D022 VAl3 (I4/mmm) | HSEsol | local spin moment on V: 0.00 Bohr magnetons
A15 V₃Ge (Pm-3n, No. 223) | revTPSS | local spin moment on V: 0.00 Bohr magnetons